Simulation summary

SevenNet-l3i5 (machine-learned potential) gives tetragonal Fe3 Pt2 in #123 an arithmetic mean of the Voigt and Reuss shear moduli of 37.83 GPa, a polycrystalline Young's modulus (Hill) of 97.25 GPa, an elastic tensor component C11 of 185.8 GPa, an elastic tensor component C12 of 68.10 GPa, an elastic tensor component C13 of 50.11 GPa and an elastic tensor component C33 of 68.27 GPa.
DFT-PBE gives monoclinic Au6 K1 Rb1 S4 in #8 ([001] axis strained uniaxially by -2.25%) an a of 20.67 Å, a lattice parameter b of 4.453 Å, a c lattice constant of 8.319 Å, a ρ of 6.848 g/cc, a mean NN distance of 2.497 Å and a minimum distance from K to its nearest neighbors of 3.277 Å.